Task: estimate the PBE result for C5Mo2Si2Ti (space group R3m) (+3% [1-100] uniaxial strain).
Answer: density of states within about 0.2 eV of the Fermi level 0.416 states/eV per atom, energy relative to the unstrained cell 7.848 meV/atom and uniaxial stress, positive in tension 7.184 GPa

Q: What does r²SCAN give for HgS2Zn (space group P6_3mc)?
A: The hole mass (harmonic mean over directions) is 0.292 m_e.

Task: estimate the PBE result for Co7MgO8 (space group P3m1) (remark: not the ground state).
Answer: net magnetic moment 1.31 μB/atom

Q: What does LDA give for B4Co3Fe5 (space group Cm) (-1.6% isotropic strain within the (010) plane) (remark: doubtful)?
A: The density of states within about 0.4 eV of the Fermi level is 1.008 states/eV per atom.

Task: estimate the PW91 result for AgMo (space group Cmmm).
Answer: density of states within about 0.2 eV of the Fermi level 0.735 states/eV per atom

Task: estimate the r²SCAN result for chalcopyrite zinc germanium diarsenide (space group I-42d) (+1.5% [001] uniaxial strain).
Answer: lowest optical phonon at the zone centre (negative if imaginary) 76.25 cm⁻¹

Task: estimate the LDA result for AlAs2Ga (space group P3m1) (remark: doubtful: it includes the strain energy of another functional's geometry).
Answer: formation energy -0.38 eV/atom

Task: estimate the PBE+D3(BJ) result for AlB5N5P (space group P3m1) (at 6 gigapascals).
Answer: lattice constant a 2.624 Å, lattice constant c 17.12 Å, density 2.960 g/cm³, mean distance to the nearest neighbour 1.605 Å, shortest distance from B to its first shell of neighbours 1.515 Å and longest distance from B to its first shell of neighbours 1.800 Å

Q: What does HSE06@PBE give for CsPbCl3 (caesium lead chloride) (space group R3m)?
A: The theoretical smallest direct gap is 2.484 eV.

Q: What does rev-vdW-DF2 give for PtSiCSn (space group P3m1) (+1.5% biaxial strain in the (0001) plane)?
A: The density of states within about 0.2 eV of the Fermi level is 0.349 states/eV per atom, the energy relative to the unstrained cell is 3.814 meV/atom and the mean in-plane stress, positive in tension is 2.331 GPa.

Task: estimate the PET-MAD-S 1.6+D3(BJ) (machine-learned potential) result for AlGaIn2SSe3 (space group P3m1) (+0.8% [1-100] uniaxial strain).
Answer: energy relative to the unstrained cell 0.382 meV/atom and uniaxial stress, positive in tension 0.584 GPa

Task: estimate the GFN1-xTB (tight binding) result for AlAs4Ga3 (space group Fmm2).
Answer: volume 23.4 Å³/atom

Q: What does LDA give for Pb7SSe3Te3 (space group Cm)?
A: The formation energy is -0.44 eV/atom.

Q: What does HSE03 give for alpha-ferric fluoride ((0001) plane strained biaxially by +3%, remaining dimensions unchanged)?
A: The theoretical band gap is 5.11 eV.

Task: estimate the PBE result for TiMoN2 (space group P-6m2) (+2.4% uniaxial strain along [1-100]).
Answer: volume 9.9 Å³/atom

Q: What does PBEsol give for O6PbRu2Sr (space group I-42m) (+1% isotropic strain within the (110) plane)?
A: The lattice constant a is 5.503 Å, the lattice constant c is 8.013 Å, the density is 8.118 g/cm³, the mean distance to the nearest neighbour is 2.093 Å, the shortest distance from O to its first shell of neighbours is 1.968 Å and the longest distance from O to its first shell of neighbours is 2.004 Å.

Task: estimate the LDA result for AsBi2In2Lu (space group P-6m2) (at 1.5 gigapascals).
Answer: density of states within about 0.2 eV of the Fermi level 0.068 states/eV per atom

Q: What does PBEsol give for an atomically thin sheet of WTe2 (tungsten(IV) telluride) (under an in-plane biaxial strain of -1%)?
A: The mean distance to the nearest neighbour is 2.703 Å, the height between the outermost atoms is 3.651 Å, the shortest distance from Te to its first shell of neighbours is 2.703 Å and the longest distance from Te to its first shell of neighbours is 2.703 Å.

Q: What does PBE give for Ba2LaSbO6 (space group R-3) (-2% biaxial strain in the (0001) plane)?
A: The theoretical band gap is 4.02 eV.

Task: estimate the LDA result for CGe2Sn (space group P3m1).
Answer: volume 17.7 Å³/atom

Task: estimate the PBE result for GeLuPd (space group P6_3mc).
Answer: density of states within about 0.2 eV of the Fermi level 0.688 states/eV per atom

Task: estimate the revPBE result for CoNiSi (space group F-43m).
Answer: net magnetic moment 0.50 μB/atom

Q: What does MACE-MPA-0 (machine-learned potential) give for CdS4Zn3 (space group P3m1) ([0001], [11-20] shear strain component = +2.25%)?
A: The energy relative to the unstrained cell is 0.718 meV/atom and the shear stress is 0.473 GPa.

Q: What does PBEsol give for C5Si4Sn (space group Imm2) (+0.5% isotropic strain within the (001) plane)?
A: The longest distance from Sn to its first shell of neighbours is 2.156 Å and the strain normal to the (001) plane is -0.379 %.

Task: estimate the r²SCAN result for h-boron nitride (-2.25% isotropic strain within the (0001) plane).
Answer: mean electron effective mass 0.54 m_e

Q: What does r²SCAN give for Al2BiSb (space group R3m)?
A: The volume is 30.7 Å³/atom.

Q: What does r²SCAN give for Co3Ni2Si10 (space group I4/mmm) (-2.4% isotropic strain within the (110) plane)?
A: The theoretical band gap is 0.00 eV.

Task: estimate the PBE result for AlCo2Ti (space group P4/mmm) (-2.4% [001] uniaxial strain).
Answer: density of states within about 0.2 eV of the Fermi level 0.657 states/eV per atom, mean Fermi velocity 3.033 10⁵ m/s, energy relative to the unstrained cell 5.900 meV/atom and uniaxial stress, positive in tension -6.642 GPa

Q: What does MACE-MPA-0 (machine-learned potential) give for Al6As6BiGa (space group R3m)?
A: The shear modulus (Hill average) is 29.47 GPa, the Young's modulus (Hill average) is 77.66 GPa, the elastic constant C11 is 118.2 GPa, the elastic constant C12 is 51.72 GPa, the elastic constant C13 is 43.53 GPa and the elastic constant C33 is 125.1 GPa.

Task: estimate the PET-MAD-S 1.6 (machine-learned potential) result for O10Ta3V (space group Amm2) (remark: without LO-TO splitting).
Answer: highest zone-center phonon frequency 1021 cm-1

Task: estimate the PBE result for HfN2Nb (space group P4/mmm) (remark: doubtful).
Answer: mean Fermi velocity 8.134 10⁵ m/s

Q: What does PBEsol give for InBAsP (space group Pmm2)?
A: The volume is 18.6 Å³/atom.